formula	symmetry	case	theory	remark	result
ordered Cd0.25Zn0.75Te	P-4m2	ε_biax = +1.6% in the (001) plane	PBEsol+U	-	cell volume per atom 29.5 Å^3/atom
V4Ta	R-3m	-	r2SCAN	doubtful	resistivity ρ at 300 K 47.8 μΩ cm